First-principles data

crystal; case; theory; remark; result
gaseous Rh(acac)(C4H6); name: (acetylacetonato)(butadiene)rhodium; ωB97M-V//ωB97X-D3(BJ); -; energy change on structural relaxation of the cation after vertical ionization -0.28 eV
gaseous Si3Cl8; name: octachlorotrisilane; ωB97M-V//ωB97X-D3(BJ); -; "energy change on structural relaxation of the cation after vertical ionization -0.55 eV; energy change of the anion on relaxation from the neutral geometry -1.15 eV"
gaseous AlMe(NHMe); name: methyl(methylamido)aluminium; ωB97M-V//ωB97X-D3(BJ); -; "energy change on structural relaxation of the cation after vertical ionization -0.90 eV; energy change of the anion on relaxation from the neutral geometry -0.30 eV"
gaseous MoCp2; name: bis(cyclopentadienyl)molybdenum; ωB97M-V//ωB97X-D3(BJ); -; "energy change on structural relaxation of the cation after vertical ionization -0.14 eV; energy change of the anion on relaxation from the neutral geometry -0.07 eV"
gaseous TiCl2(OH); name: dichloro(hydroxo)titanium; ωB97M-V//ωB97X-D3(BJ); -; energy change on structural relaxation of the cation after vertical ionization -0.32 eV
gaseous SiMeI3; name: triiodo(methyl)silane; ωB97M-V//ωB97X-D3(BJ); -; "positive-ion energy change on relaxing from the neutral's geometry (ion undergoes rearrangement) -0.48 eV; energy change of the anion on relaxation from the neutral geometry -1.15 eV"
gaseous Hf(SH); name: (sulfanyl)hafnium; ωB97M-V//ωB97X-D3(BJ); "spin-contaminated; the neutral has a lower form"; energy change on structural relaxation of the cation after vertical ionization -0.10 eV
gaseous Ga(SiMe3)Cl2; name: dichloro(trimethylsilyl)gallium; ωB97M-V//ωB97X-D3(BJ); -; "energy change on structural relaxation of the cation after vertical ionization -0.79 eV; energy change of the anion on relaxation from the neutral geometry -0.95 eV"
gaseous NF2Cl; name: chlorodifluoroamine; ωB97M-V//ωB97X-D3(BJ); -; energy change on structural relaxation of the cation after vertical ionization -0.93 eV
gaseous Co(EtCp)2; name: bis(ethylcyclopentadienyl)cobalt; ωB97M-V//ωB97X-D3(BJ); -; "energy change on structural relaxation of the cation after vertical ionization -0.32 eV; energy change of the anion on relaxation from the neutral geometry -0.43 eV"
gaseous MoClBr3; name: tribromochloromolybdenum; ωB97M-V//ωB97X-D3(BJ); -; "energy change on structural relaxation of the cation after vertical ionization -0.15 eV; energy change of the anion on relaxation from the neutral geometry -0.75 eV"
gaseous Nb(NtBu)H2; name: (tert-butylimido)dihydridoniobium; ωB97M-V//ωB97X-D3(BJ); a ground state's spin is unsure; positive-ion energy change on relaxing from the neutral's geometry (ion undergoes rearrangement) -0.44 eV